Calculated properties

PBE+U gives PbGeHf₂O₆ in P4/mmm, #123 (remark: doubtful) a mh* (harmonic average over directions) of 1.657 m₀. r2SCAN gives La2CoSnO6 in Fm-3m (at 5 GPa) a DOS near EF (about ±0.2 eV) of 0.564 states/eV per atom, a spin polarization near the Fermi level of -95.35 % and a maximum local spin moment of 2.475 Bohr magnetons. GLLB-SC predicts that Al₃GaAs₃Sb in Cm, #8 (under +4.5% shear between [001] and [010]) (remark: doubtful) has an electron band mass of 0.39 m₀. PBE gives GeO2 in P43212 (remark: without LO-TO splitting) a highest-frequency Γ mode without LO–TO splitting of 889 cm^-1. Experimentally, GeO2 (rutile, P42/mnm) has a highest zone-centre phonon of 870 cm⁻¹ (single crystal, B2g, Raman).